Computed values

When the band of the Si-O stretch of OH bonded to Si (mixed with the bend of OH bonded to Si; motion of the slab's own bonds; 6 modes per cell) at the reacting site before the step O-H* + HfCp(NMe2)3 → O-Hf(C5H5)(NMe2)2* + HNMe2 on (101) surface of α-cristobalite SiO2 with 4.9 Q³ silanols/nm² (1.6 nm² surface cell) is calculated with rev-vdW-DF2 (remark: such values missed their lab check in r2SCAN+rVV10), the intensity-weighted harmonic frequency ΣI_iω_i/ΣI_i is 894 cm⁻¹.